fluorine-passivated Ge(100)-2×1 surface with one fluorine atom on each dimer atom, etch step Br2(g) → Br (on a further Ge and a further Ge) + Br (on the site's own Ge), with the surface's Ge-Ge parted, and Ge-F formed (the first reaction of Br2 near the Ge-Ge back bond of (*Ge)2GeF2; once the site has reacted with 1 F2), periodic slab with a lateral area of 1.28 nm² / r2SCAN+rVV10 (remark: not checked against measurements) / energy of adsorption before reaction (negative = favourable): -0.33 eV / ΔE_rxn from isolated reactants to product: -1.54 eV
β-Si3N4(0001) functionalized with 6.0 NH2 and 6.0 NH per square nanometer, reaction N-H* + As(NMe2)3 → N-As(NMe2)2* + HNMe2 (first ligand exchange), periodic cell with a 1.50 nm² cross section / r2SCAN+rVV10 (remark: not checked against measurements) / pre-reaction adsorption energy (negative = energetically favorable): -0.65 eV / overall reaction energy ΔE (isolated reactants → isolated products): -0.48 eV / relative energy of the adsorbed product state before desorption (separated reactants = 0): 0.54 eV
Cl-terminated Si(111) with one Cl per top-layer Si atom, etch step (*Si)2SiCl2 + H(g) → (*Si)SiHCl2 + *Si• (H• breaking the Si-Si back bond; once the site has reacted with 1 Cl2), lateral cell area of 1.15 nm² / r2SCAN+rVV10 (remark: not checked against measurements; an adsorbed atom starts beneath the surface; includes the strain of a crowded layer) / adsorption energy of the reactant in the initial state, negative when bound: -0.06 eV
(101) face of α-cristobalite (SiO2) bearing 4.9 single silanols (≡Si–OH) per square nanometre, reaction O-Si(SiCl3)Cl2* + OH → O-Si(SiCl3)Cl(OH)* + Cl (ligand's substitution by a radical; following O-H* + Si2Cl6 → O-Si(SiCl3)Cl2* + HCl; the grafted Si is bonded to one O of the surface; SiCl3 = trichlorosilyl), periodic cell with a 1.63 nm² cross section / HSE06-D3(BJ)//r2SCAN+rVV10 with a ωB97M-V cluster correction (remark: not checked against measurements) / pre-reaction adsorption energy (negative = energetically favorable): -0.12 eV / overall reaction energy ΔE (isolated reactants → isolated products): -0.80 eV / relative energy of the adsorbed product state before desorption (separated reactants = 0): -0.96 eV / energy change on desorption of the product molecule (adsorbed → gas): 0.16 eV
pseudomorphic Si0.25Ge0.75(001)-2×1 on the Si lattice (−3.0% strain), with co-adsorbed H on sites surrounding the reaction site, reaction B2H6(g) → BH3* + BH3(g) (dissociative adsorption) at the two atoms of one dimer (bare Si and bare Si), 2.36 nm² slab cell / rev-vdW-DF2//r2SCAN+rVV10 (remark: not checked against measurements; one random arrangement of the alloy) / ΔE_ads before reaction (negative if bound): -0.27 eV / reaction energy ΔE, separated reactants → separated products: 0.12 eV
4H-SiC(000-1) with an adlayer of H, reaction Cl(g) + H* → HCl(g) (abstraction by a radical) at a surface C atom, periodic cell with a 0.98 nm² cross section / r2SCAN+rVV10 (remark: not checked against measurements; a state is metallic, and so sensitive to the k-mesh; the surface has already gained unpaired spins) / pre-reaction adsorption energy (negative = energetically favorable): -1.05 eV
bare ZrN(100), etch step CH3F(g) → CH3 (on 1 Zr) + F (on 1 Zr) (CH3F breaking its C-F bond), 1.36 nm² cell / r2SCAN+rVV10 (remark: not checked against measurements) / adsorption energy of the reactant in the initial state, negative when bound: -0.56 eV / reaction energy referenced to the separated reactants: -3.54 eV
Cl-covered Ge(001)-2×1, reaction GeH4(g) + Cl* → GeH3* + HCl(g) (exchange with a surface group; the two bonds swap partners) at a surface Sn atom next to Ge, 2.56 nm² cell / rev-vdW-DF2//r2SCAN+rVV10 (remark: not checked against measurements) / ΔE_ads before reaction (negative if bound): -0.13 eV / reaction energy ΔE, separated reactants → separated products: -0.01 eV / energy change from separated reactants to products still adsorbed on the surface: -0.06 eV / energy needed to release the adsorbed product into the gas phase: 0.05 eV
diamond(111) with one H on each top C atom, etch step (*C)3CH + HF(g) → (*C)2CHF + *CH (HF breaking the C-C back bond), periodic slab with a lateral area of 0.88 nm² / HSE06-D3(BJ)//r2SCAN+rVV10 with a CCSD(T) cluster correction (remark: not checked against measurements) / energy of adsorption before reaction (negative = favourable): -0.08 eV / ΔE_rxn from isolated reactants to product: 5.15 eV
bare Ti(0001) surface, reaction NH3 → NH2* + H* (dissociative adsorption), 1.19 nm² slab cell / RPBE//r2SCAN+rVV10 (remark: not checked against measurements; its electronic state is in doubt; r2SCAN+rVV10's magnetism here may be an artefact) / ΔE_ads before reaction (negative if bound): -0.65 eV / energy of reaction, from isolated reactants to product: -1.77 eV / energy of the product at the best site found, relative to the separated reactants: -2.14 eV
clean (10-10) surface of GaN, reaction SiH2Cl2(g) → SiH2Cl* + Cl* (dissociative adsorption; SiH2Cl goes to the Ga atom and Cl to the N atom) at two top atoms that face each other across a trough (bare Ga and bare N), 1.32 nm² slab cell / HSE06-D3(BJ)//r2SCAN+rVV10 (remark: not checked against measurements) / ΔE_ads before reaction (negative if bound): -0.86 eV / energy of reaction, from isolated reactants to product: 0.83 eV
Si0.5Ge0.5(100), with OH on each dimer's Si and H on its Ge, on alternate sides of the row, etch step (*Ge)2(*GeH)Si(OH) + H2O(g) → (*Ge)2Si(OH)2 + *GeH2 (H2O breaking the Si-Ge dimer bond), at the Si that starts bonded to O at 1.66, Ge at 2.39, Ge at 2.39 and Ge at 2.46 Å, whose 2.46 Å bond breaks, 1.22 nm² cell / rev-vdW-DF2//r2SCAN+rVV10 (remark: not checked against measurements; one random arrangement of the alloy) / energy of adsorption before reaction (negative = favourable): -0.58 eV / ΔE_rxn from isolated reactants to product: -0.82 eV / product energy relative to the separated reactants at the best site found: -0.92 eV
4H-SiC(000-1) surface with each topmost C atom terminated by one H atom, etch step (*Si)3CH + HF(g) → (*Si)3CF + H2(g) (HF replacing H), periodic slab with a lateral area of 0.98 nm² / rev-vdW-DF2//r2SCAN+rVV10 (remark: not checked against measurements; on the hexagonally stacked one of this polytype's two terraces) / energy of adsorption before reaction (negative = favourable): -0.16 eV / overall reaction energy (isolated reactants to isolated products): 1.25 eV / relative energy of the adsorbed product state (separated reactants = 0): 1.19 eV / energy required to desorb the volatile reaction product: 0.06 eV
OH- and H-covered AlN(10-10), each outermost Al bearing one OH and each outermost N one H, reaction O-H* + WF6 → O-WF5* + HF (first ligand exchange), 0.93 nm² slab cell / r2SCAN+rVV10 (remark: not checked against measurements; other bonds change too) / ΔE_ads before reaction (negative if bound): -1.26 eV
hydroxylated hexagonal La2O3(0001), with 10.0 OH per nm², reaction O-AlCl2* + H2O → O-AlCl(OH)* + HCl (co-reactant's ligand exchange; following O-H* + AlCl3 → O-AlCl2* + HCl; the grafted Al is bonded to one O and one OH of the surface), 1.20 nm² cell / rev-vdW-DF2//r2SCAN+rVV10 (remark: not checked against measurements) / ΔE_ads before reaction (negative if bound): -0.77 eV
hydroxylated m-HfO2(-111) surface with 2.3 nm⁻² terminal and 2.3 nm⁻² bridging OH, reaction O-H* + BCl3 → O-BCl2* + HCl (first ligand exchange), periodic cell with a 1.31 nm² cross section / HSE06-D3(BJ)//r2SCAN+rVV10 (remark: not checked against measurements; includes a rearrangement of the surface; other bonds change too) / pre-reaction adsorption energy (negative = energetically favorable): -2.48 eV